Calculations on an MFM capacitor of o-phase (Pca21) Hf0.5Zr0.5O2 (001) with its ZrN(001) top and bottom electrodes shorted (single-domain ordered-alloy slab with 8 cation planes, rock-salt-structured ZrN strained to match it, abrupt contacts, P = 0 for cubic fluorite) with r2SCAN+rVV10 (remark: not checked against measurements) yield a lower principal strain of the electrode to fit the film (positive if tensile) of -1.6 % and a higher principal strain of the electrode to fit the film (positive if tensile) of 2.5 %.
Calculations on an O atom (bonded to 4 Zn; 3.00 Å from the defect) at an O vacancy holding one H (charge +1; as H on metal; the missing O was bonded to 1 Ga and 2 Zn; nearest metals Ga at 1.8 Å, Zn at 1.9 Å, Zn at 2.4 Å, Zn at 3.3 Å and Zn at 3.6 Å) in a-GaZnO (Ga:Zn = 1:5) with r2SCAN meta-GGA (remark: such values missed their lab check; a learned potential made the glass) yield a quadrupole coupling C_Q of ¹⁷O of 3.53 MHz and a field-gradient asymmetry η of 0.84.
Calculations on Pd segregant at the O-terminated Ir(111)/SiO2(0001) coincidence interface (SiO2 as α-quartz) (one solute per 0.83 nm² of interface, lattice-matched at 13:4 surface cells with a 13.9° twist, mismatch strain of -0.4% and -0.4% taken up by SiO2) with RPBE (remark: the same calculation in r2SCAN missed its lab check; an idealized interface, with no sites tried inside the SiO2; the partner has distorted; the fracture surfaces are metastable; the bare oxygen-rich face may have a lower form) yield a Rice-Wang change in the work of separation per solute atom (negative if embrittling) (solute on the Ir fracture surface) of 0.33 eV.
With r2SCAN meta-GGA, we obtain for an O atom (bonded to 1 In and 2 Ga; 2.92 Å from the defect) at an O vacancy holding one H (charge +1; as H on metal; the missing O was bonded to 3 Ga; nearest metals Ga at 1.9 Å, Ga at 2.1 Å, Ga at 2.4 Å, Ga at 3.4 Å and Ga at 3.6 Å) in a-InGaO (In:Ga = 1:5) (remark: not checked against measurements; a learned potential made the glass; includes a lasting rearrangement of the glass; without the cell's charged background, about 0.2 eV higher per unit of positive charge; with the core hole its sign may differ) an initial-state O 1s binding-energy shift (relative to its element's mean in the defect-free film) of -0.09 eV and an initial-state O 1s binding-energy shift (relative to the same atom without the defect) of 0.29 eV.
With RPBE + harmonic transition-state theory on rescaled r2SCAN geometries and vibrations, we obtain for one oxygen atom introduced into the amorphous ZrB2 structure (averaged over cells, tunneling neglected) (remark: not checked against measurements; a most stable site has a host atom moved to another place, and a lower one may have been missed; mostly host atoms move at a saddle, so the prefactor is poor; a cell of the glass isn't fully settled; the settled glass's own saddles weren't calculated, which makes the barrier unsure; for H in metallic glasses such barriers are mostly above the measured ones; a learned potential made the glass; may be off by several orders of magnitude) a log10 of the diffusivity in m²/s (25 °C) of -50.1, a log10 of the diffusivity in m²/s (100 °C) of -41.3 and a log10 of the diffusivity in m²/s (400 °C) of -25.9.
With PBE0-D3(BJ)//ωB97X-D3(BJ), we obtain for the protolytic elimination of HCl from WO2Cl2 + CH3CH2OH to form WO2(CH3CH2O)Cl in the gas phase (remark: the same calculation in ωB97M-V missed its lab check on activation energies) an activation enthalpy at 298 K (from separated reactants, singlet path) of 9.1 kJ/mol.
Calculations on arsenic vacancy near the Al2O3/In0.5Ga0.5As(110) interface (interface 1 (Al2O3 on the upper (110) face of In0.5Ga0.5As), 7.1 Å into In0.5Ga0.5As, bonded to 2 Ga + 2 In) with HSE06 hybrid DFT (remark: one site in one model; one charge is only metastable; this method missed its lab check) yield a transition level above valence band of amorphous Al2O3 (+1/-1) of 4.63 eV and a transition level below conduction band of amorphous Al2O3 (+1/-1) of 0.81 eV.
With HSE06 ΔSCF on r2SCAN geometries, we obtain for a Ga atom (with a share of the trapped electrons; neighbours O at 1.83, 1.92 and 1.96 Å; nearest metal Ga at 2.51 Å; 1.61 Å from the defect) at an O vacancy (charge 0; the missing O was bonded to 3 Ga; nearest metals Ga at 1.6 Å, Ga at 1.6 Å, Ga at 2.7 Å, Ga at 3.1 Å and Ga at 3.6 Å) in amorphous Ga2O3 (remark: not checked against measurements; a learned potential made the glass) a core-level Ga 2p binding-energy shift (relative to its element's mean in the defect-free film) of -0.89 eV.
With ωB97M-V//ωB97X-D3(BJ), we obtain for the gas-phase SiH2I2···Al(C2H5)3 adduct formed prior to ligand exchange to SiH2ICH2CH3 and Al(C2H5)2I (multiplicity: singlet) (remark: not checked against measurements) an enthalpy at 298 K relative to the separated reactants of -30.8 kJ/mol.
Calculations on the reaction Ir(CH2CHCHCH2)(Cp)* → Ir(CH2CHCHCH2)* + (Cp)* on Ir(211) precovered with 7.7 NH per nm² (A = 1.82 nm²) with harmonic transition-state theory on r2SCAN+rVV10//rev-vdW-DF2 (remark: the same calculation in rev-vdW-DF2 missed its lab check on clean surfaces' barriers; any barrier to entering the layer is left out; may be too fast, as any rise to the separated fragments isn't counted) yield a log10 of the reaction probability per collision from the gas (300 °C, if the layer doesn't block it) of 0.0.
With r2SCAN+rVV10, we obtain for the band of the skeletal bend at Mo bonded to Cl and three O (mixed with the skeletal bend at Y bonded to six O; Y-O stretch of O bonded to Mo and Y; 2 modes per cell) at the reacting site after the step O-H* + MoO2Cl2 → O-MoO2Cl* + HCl on hydroxylated bixbyite Y2O3(111) slab carrying 3.1 bridge-bonded OH per nm² (simulation cell of 1.9 nm²) (remark: such values missed their lab check in r2SCAN+rVV10; the product may have lower forms) a harmonic wavenumber (intensity-weighted mean) of 331 cm-1 and a harmonic wavenumber with D in place of H of 330 cm-1.
Calculations on the reaction Cu(dmap)* → Cu(CH3N(CH3)CH2C(CH3)O)* + H* on Al/Cu-terminated η2-CuAl(001) (axes b < c < a) (dmap: 1-dimethylamino-2-propoxide) with r2SCAN+rVV10//rev-vdW-DF2 (remark: the same calculation in rev-vdW-DF2 missed its lab check; the barrier may be too low, as DFT didn't follow the whole path) yield an activation barrier from the adsorbed reactant of 1.44 eV.
Calculations on the O–Si complex (O_i–Si_Zr) in monoclinic ZrO2 in #14 (charge -1, spin 1/2, about C1 symmetry, nucleus: Si with 4 O at 1.63 to 1.65 Å, part of the defect, 1.63 Å from the atom with the most spin) with r2SCAN on HSE06 geometries (remark: this charge is never the stable one) yield a net spin on the atom (in its Voronoi cell) of 0.011 electrons.
With DD-PBE0 on HSE06 geometries, we obtain for the B–B complex (BSi–BSi) in HfSiO4 in #141 (charge -1, spin 1/2, about C1 symmetry, nucleus: Si with 4 O at 1.62 to 1.63 Å, 3.21 Å from the atom with the most spin) (remark: this charge is never the stable one; the isotropic part lacks core polarization) an isotropic ²⁹Si hyperfine coupling a of 0.81 MHz and an axial ²⁹Si hyperfine coupling b (A∥ = a + 2b) of -0.37 MHz.
Calculations on an O atom (bonded to 1 In, 1 Ga and 1 Zn at 1.85 to 2.24 Å) in a-In–Ga–Zn–O with cation ratio In:Ga:Zn = 1:3:6 (no defects, quench #6) with LAK on r2SCAN geometries (remark: such values missed their lab check; a learned potential made the glass) yield a quadrupole coupling C_Q of ¹⁷O of 5.30 MHz.
With r2SCAN meta-GGA, we obtain for an O atom (bonded to 3 Ga and 1 Zn; to 3 Ga without the defect; 2.80 Å from the defect) at an O vacancy (charge +2; the missing O was bonded to 2 Ga and 1 Zn; nearest metals Ga at 1.9 Å, Ga at 2.0 Å, Zn at 2.0 Å, Zn at 3.2 Å and Ga at 3.3 Å) in a-GaZnO (Ga:Zn = 2:1) (remark: not checked against measurements; a learned potential made the glass; includes a lasting rearrangement of the glass; without the cell's charged background, about 0.2 eV higher per unit of positive charge; with the core hole its sign may differ) an initial-state O 1s binding-energy shift (relative to its element's mean in the defect-free film) of 0.59 eV and an initial-state O 1s binding-energy shift (relative to the same atom without the defect) of -0.32 eV.
With HSE06 hybrid DFT, we obtain for the Li–Ge complex (Li_i–Ge_Si) in quartz (SiO2) in #154 (charge 0, spin 1/2, about C1 symmetry, nucleus: O with 2 Si at 1.61 Å, 3.35 Å from the atom with the most spin) (remark: this charge is never the stable one) a principal ¹⁷O hyperfine value (smallest in size) of -14.1 MHz, a principal ¹⁷O hyperfine value (middle in size) of -14.1 MHz, a principal ¹⁷O hyperfine value (largest in size) of -19.1 MHz and a core-polarization part of the isotropic ¹⁷O hyperfine coupling of 0.88 MHz.
With DD-RSH-CAM, we obtain for an interstitial P atom (P_i) in ordered Mg0.5Zn0.5Se in #115 (alloy with an ordered atomic arrangement) (remark: a lower state may be missing; a further charge may be stable; this method missed its lab check) a lowest stable charge of -1 e.
With harmonic transition-state theory on rev-vdW-DF2, we obtain for the reaction SiH3N(CH3)2* → N(CH3)2* + SiH3* on Si-terminated C54-TiSi2(111) precovered with 3.9 (Cp) per nm² (A = 1.82 nm²) (remark: this method missed its lab check on clean surfaces' barriers; the layer has a lower arrangement that the search missed; the surface itself rearranges; the layer rearranges into a higher form than its reference, and a lower one may exist; getting through the layer probably has a higher barrier; may be too fast, as any rise to the separated fragments isn't counted) a log10 of the reaction probability per collision from the gas (300 °C, if the layer doesn't block it) of -12.5.
Calculations on a short-circuited TiN(111)/Hf0.5Zr0.5O2(001)/TiN(111) capacitor with a polar Pca2_1 film and Ti-terminated electrodes (8 cation planes thick, ordered alloy, rock-salt TiN strained to fit the film, abrupt single-domain model, polarization counted from cubic fluorite, with Pt in place of the metal of the electrode's first plane at its top interface) with r2SCAN+rVV10 (remark: not checked against measurements; an electrode reconstructed) yield a difference between the polarities in the two interfaces' mean electron barrier (polarized up minus down) of 0.39 eV, an energy difference between the polarities (polarized up minus down) of -2.23 J/m² and a voltage on the top electrode that makes both polarities equally stable (to first order) of 2.29 V.
Calculations on a Sr dopant on a Hf site (SrHf) in ordered Hf0.5Zr0.5O2 in #7 (spin magnetic moments of 2 and 1 μB in charge states +2 and +1, respectively) with HISS (remark: the same atoms are lower as another defect; such values missed their lab check) yield an emission width at 0 K (electron capture at charge +2) of 0.58 eV.
With PBEsol on r2SCAN geometries, we obtain for interstitial Au diffusion in TaB2 in #191 (remark: not checked against measurements) a migration barrier (within the (001) plane) of 4.00 eV, a upper bound on the migration barrier (in all three dimensions) of 5.15 eV, a solution energy at the highest saddle (against bulk Au) of 12.94 eV, an energy of the true interstitial above the lowest form, where it takes a host atom's site of 4.99 eV and a migration barrier as a true interstitial, never resting on a host atom's site of 0.20 eV.
With RPBE//rev-vdW-DF2, we obtain for the reaction CO* → C* + O* on Mo(110) precovered with 6.2 I per nm² (1.12 nm² cell) (remark: the barrier may be too high, as the path starts above the reactants' lowest state) an activation barrier from the adsorbed reactant of 1.56 eV, a reverse activation barrier from the separately adsorbed products of 2.50 eV and an energy of the transition state less that on the clean surface, both relative to the gas of 0.87 eV.
With r2SCAN on r2SCAN+rVV10 geometries, we obtain for an F atom (in F4W; bonded to W; F-W 1.85 Å) of the adsorbed product of the step WF5* → WF4* + F* (earlier: WF6 dissociates at its bond to F) on bare (-111) surface of monoclinic HfO2 (surface coverage 0.76 nm⁻²) (remark: the product may have lower forms; less sure, as electrons probably drifted into a level that the hole pulls down) a Bader charge of F (with the core hole, counting its charge) of 0.06 e and an adsorbate's gain of Bader electrons with the core hole (which overstates the charge transfer) of 0.40.
With harmonic transition-state theory on RPBE//rev-vdW-DF2, we obtain for the surface reaction Rh(acac)(CO)2* → Rh(CH3C(O)CHC(CH2)O)(CO)2* + H* on the Rh(111) surface carrying 15.9 preadsorbed Zn per square nanometre (1.57 nm² cell, acac: acetylacetonate) (remark: may be too fast, as any rise to the separated fragments isn't counted; the reactant is unbound in this method, so this means little) a log10 of the forward rate constant in s⁻¹ (200 °C) of -8.2, a log10 of the forward rate constant in s⁻¹ (300 °C) of -4.7 and a log10 of the forward rate constant in s⁻¹ (400 °C) of -2.2.
With r2SCAN meta-GGA, we obtain for interstitial H paired with Cl sitting off-centre in the Ru vacancy in Ru in #194 (96-site supercell, Cl–H distance 3.47 Å, no shared host neighbors, Cl coordinated by 3 Ru and H by 6 Ru) (remark: not checked against measurements; may include binding to the vacancy beside Cl) a binding energy (positive if they attract) of 0.067 eV.
With PBEsol + non-self-consistent spin-orbit coupling on rescaled r2SCAN geometries, we obtain for a free-standing (010) slab, 1.7 nm thick, of HfSi2 in #63 (11 atomic layers thick, terminated on each side by Si 2.10 Å above the next Hf plane before relaxation, current in the [001] direction at 300 K) (remark: not checked against measurements) a ballistic conductance per width of 11.1 G₀/nm, a ballistic conductance per cross-sectional area of 0.509 ×10¹⁵ S/m², a ratio to the bulk's ballistic conductance per area of 1.22 and a ratio to the bulk's conductivity (at the same constant relaxation time) of 1.07.
Calculations on Be on Al's site in alpha-Al2O3 in R-3c (charge +2, C3 symmetry, local vibrational mode: the only one, 2-fold degenerate) with HSE06 at r2SCAN's lattice (remark: its lab check passed, but had no case like this; the ground state's spin is unsure; may lie within the host's longitudinal optical band) yield a harmonic wavenumber of 934 cm-1.
With DD-RSH-CAM, we obtain for a B dopant on a Se site (BSe) in ZnSe (remark: a further charge may be stable) a highest stable charge of 3 e.
With DD-r2SCAN, we obtain for the H–Mg complex (H_i–Mg_Sc) in cubic Sc2O3 (ground-state structure at each charge state q) (remark: the pair may not be bound; not checked against measurements) a lowest principal value of the elastic dipole (positive if it expands the crystal) (charge -2, Fermi level at the valence band top) of 1.8 eV, a middle principal value of the elastic dipole (positive if it expands the crystal) (charge -2, Fermi level at the valence band top) of 3.6 eV and a highest principal value of the elastic dipole (positive if it expands the crystal) (charge -2, Fermi level at the valence band top) of 5.4 eV.
With harmonic transition-state theory on RPBE//rev-vdW-DF2, we obtain for the reaction Hf(HN(CH3)2)CpN* → HfCpN* + HN(CH3)2* on Hf/N-terminated HfN(100) a log10 of the forward rate constant in s⁻¹ (200 °C) of 6.2, a log10 of the forward rate constant in s⁻¹ (300 °C) of 7.4, a log10 of the forward rate constant in s⁻¹ (400 °C) of 8.2 and a log10 of the backward rate constant in s⁻¹ (300 °C, per site at unit coverages) of 5.4.
Calculations on the reactant complex (RC) of the protolysis Al(CH3)2Cl(g) + CH3SH(g) → Al(CH3S)(CH3)Cl(g) + CH4(g) (multiplicity: singlet) with PW6B95-D3(BJ)//ωB97X-D3(BJ) (remark: not checked against measurements) yield an enthalpy at 298 K relative to the separated reactants of -70.2 kJ/mol.